Within rev-vdW-DF2, the reaction MoO2(C2H5)Br* + H* → MoO2Br* + C2H6* on Mo(110) (remark: the saddle is only one stage's, and another may be higher; DFT didn't follow the whole path) is found to have a length of the breaking Mo-C bond in the transition state of 2.62 Å, a C-H bond length in the transition state (forming bond) of 1.39 Å, a TS imaginary mode frequency with a frozen slab (absolute value) of 881 1/cm, a q_Bader(ads) at the TS of -2.25 e and an E_ZPE(TS) − E_ZPE(IS) of -0.01 eV.